Simulation summary

rev-vdW-DF2 with HSE06 band edges run on aluminium antimonide, Co-for-Al substitution (Co_Al), using elemental reference phases for the atomic chemical potentials (remark: not checked against measurements) finished: formation energy with the Fermi level at midgap = 1.75 eV, ground-state defect charge for EF − EV = Eg/2 = -1 e
HSE06 run on hafnon (hafnium(IV) silicate), P-for-Si substitution (P_Si), using elemental reference phases for the atomic chemical potentials (remark: not checked against measurements) finished: formation energy with the Fermi level at midgap = 1.75 eV, ground-state defect charge for EF − EV = Eg/2 = 1 e, charge-state +1 formation energy (EF at the VB maximum) = -1.86 eV, charge-state -1 formation energy (EF at the VB maximum) = 9.61 eV
r2SCAN with HSE06 band edges run on ordered Hf0.5Zr0.5O2 in #65, Si-for-Hf substitution (Si_Hf), using elemental reference phases for the atomic chemical potentials (remark: not checked against measurements) finished: formation energy with the Fermi level at midgap = 4.50 eV, ground-state defect charge for EF − EV = Eg/2 = 0.00 e
HSE06 run on alpha-GeTe in R3m, interstitial Cu, with the pure elements as reservoirs (remark: a lower state may be missing; not checked against measurements) finished: formation energy with the Fermi level at midgap = 0.95 eV, ground-state defect charge for EF − EV = Eg/2 = 1 e, charge-state +1 formation energy (EF at the VB maximum) = 0.59 eV
r2SCAN with HSE06 band edges run on cubic diamond (carbon), substitutional Cd atom (Cd_C), using elemental reference phases for the atomic chemical potentials (remark: not converged with the cell's size; not checked against measurements) finished: formation energy with the Fermi level at midgap = 15.72 eV, ground-state defect charge for EF − EV = Eg/2 = 0.00 e
r2SCAN with HSE06 band edges run on antiferroelectric lead(II) zirconate, Y-for-Pb substitution (Y_Pb), at the 4h Wyckoff position, 8-fold O coordination averaging 2.73 Å, pure elements as reservoirs (remark: not checked against measurements) finished: formation energy with the Fermi level at midgap = -5.76 eV, ground-state defect charge for EF − EV = Eg/2 = 1 e
rev-vdW-DF2 with HSE06 band edges run on 2H-tungsten(IV) selenide, Si-for-Se substitution (Si_Se), using elemental reference phases for the atomic chemical potentials (remark: not checked against measurements) finished: formation energy with the Fermi level at midgap = 2.73 eV, ground-state defect charge for EF − EV = Eg/2 = -1 e
r2SCAN with HSE06 band edges run on sapphire (aluminum(III) oxide), K interstitial (K_i), using elemental reference phases for the atomic chemical potentials (remark: a lower state may be missing; not checked against measurements) finished: formation energy with the Fermi level at midgap = 9.56 eV, ground-state defect charge for EF − EV = Eg/2 = 1 e
r2SCAN with HSE06 band edges run on aluminium nitride, Li-for-Al substitution (Li_Al), using elemental reference phases for the atomic chemical potentials (remark: not checked against measurements) finished: formation energy with the Fermi level at midgap = 3.91 eV, ground-state defect charge for EF − EV = Eg/2 = -2 e
r2SCAN with HSE06 band edges run on zinc-blende Ge0.5Si0.5, Bi-for-Ge substitution (Bi_Ge), using elemental reference phases for the atomic chemical potentials (remark: not checked against measurements) finished: formation energy with the Fermi level at midgap = 1.54 eV, ground-state defect charge for EF − EV = Eg/2 = 1 e
r2SCAN+rVV10 with HSE06 band edges run on Mg3CdTe4 in P-43m, Mn on Cd's site, an ordered alloy, with the pure elements as reservoirs (remark: not checked against measurements) finished: formation energy with the Fermi level at midgap = -0.12 eV, ground-state defect charge for EF − EV = Eg/2 = 0.00 e
r2SCAN+rVV10 with HSE06 band edges run on indium monoantimonide, H interstitial (H_i), using elemental reference phases for the atomic chemical potentials (remark: an unsure finite-size correction; not checked against measurements) finished: formation energy with the Fermi level at midgap = 0.87 eV, ground-state defect charge for EF − EV = Eg/2 = 1 e
r2SCAN with HSE06 band edges run on indium mononitride, Hf-for-In substitution (Hf_In), using elemental reference phases for the atomic chemical potentials (remark: an unsure finite-size correction; not checked against measurements) finished: formation energy with the Fermi level at midgap = -5.07 eV, ground-state defect charge for EF − EV = Eg/2 = 1 e
r2SCAN+rVV10 with HSE06 band edges run on gallium(III) antimonide, Hf-for-Ga substitution (Hf_Ga), using elemental reference phases for the atomic chemical potentials (remark: an unsure finite-size correction; not checked against measurements) finished: formation energy with the Fermi level at midgap = 1.47 eV, ground-state defect charge for EF − EV = Eg/2 = 1 e
r2SCAN with HSE06 band edges run on gallium mononitride, Sr-for-Ga substitution (Sr_Ga), using elemental reference phases for the atomic chemical potentials (remark: not converged with the cell's size; not checked against measurements) finished: formation energy with the Fermi level at midgap = 2.71 eV, ground-state defect charge for EF − EV = Eg/2 = -1 e
r2SCAN with HSE06 band edges run on 3C-carborundum in #216, Al interstitial (Al_i), using elemental reference phases for the atomic chemical potentials (remark: a lower state may be missing; an unsure finite-size correction; not checked against measurements) finished: formation energy with the Fermi level at midgap = 4.38 eV, ground-state defect charge for EF − EV = Eg/2 = 3 e